ordered MoIn$_{0.5}$Ga$_{0.5}$O$_{4}$ (C2) by GGA-PBEsol (remark: doubtful: the cell and its end members may not have kept one structure) => alloy formation enthalpy from the C2/c parent compounds MoInO$_{4}$ and MoGaO$_{4}$ 44.22 meV per atom